Simulation summary

AlK2H5 (P4/mmm, #123) | LDA | compression modulus: 25 GPa
PdPt2Se6 (P-31m, #162), P-31m ordered phase, 33% dissimilar pairs | HSE06+D3(BJ) (remark: doubtful: it includes the strain energy of another functional's geometry) | E_rel (reference: P-31m ordering, 67% unlike pairs): 4.606 meV per atom
TiZr2Ge6 (C222, #21) | PET-OMat-S (machine-learned potential) | VRH shear modulus G: 65.94 GPa | Young's modulus E in the Hill approximation: 164.0 GPa | Poisson's ratio ν_H in the Hill approximation: 0.244 | v_L (polycrystal): 5.299 km/s | polycrystalline transverse sound velocity: 3.085 km/s | Θ_D (elastic): 390.7 K
Rb2LiNiF6 (Fm-3m), spins ferromagnetic | LDA | net magnetization: 0.10 Bohr magnetons per atom
NiGdO2 (P4/mmm, #123), external pressure of 12 GPa | r2SCAN+SOC | net magnetization: 1.97 Bohr magnetons per atom
Hf3O5 (C2/c, #15) | r2SCAN-L (remark: doubtful: the average over energy may be far from the value at the Fermi level itself, and can even change the other way) | DOS within ~0.4 eV of E_F: 0.234 states/eV per atom
ZnLiPd2Pt4Mg8 (P2/m, #10) | LDA (remark: doubtful: it includes the strain energy of another functional's geometry) | enthalpy of formation: -0.70 eV/atom
Sn3Zn6In2Sr4Ge5 (Fmm2, #42) | BEEF-vdW | calculated band gap E_g: 0.00 eV
Cd2ZnSe2Te (I-4m2) | GW (G0W0@r2SCAN) | calculated band gap E_g: 1.65 eV
CrPdSe4 (P2/m, #10), ↑↓↑↓ spin stacking of (100) planes | HSE06 | net magnetization: 0.00 Bohr magnetons per atom
RuNbTa2Zr2 (C2/m, #12) | r²SCAN | density ρ: 10.60 g/cm3 | mean distance to the closest neighbouring atom: 2.821 angstrom | a-axis lattice constant: 9.117 angstrom | cell parameter along the b axis: 5.620 angstrom | c-axis length: 5.344 angstrom | lattice angle β of the conventional cell: 122.3 deg
HgPb3Te4 (P4/mmm, #123), external pressure of 4 GPa | r²SCAN | a-axis lattice constant: 4.429 angstrom | c-axis length: 12.57 angstrom | density ρ: 8.972 g/cm3 | mean distance to the closest neighbouring atom: 3.105 angstrom | shortest Hg–neighbor distance in the first coordination shell: 3.089 angstrom | distance from Hg to its farthest first-shell neighbor: 3.132 angstrom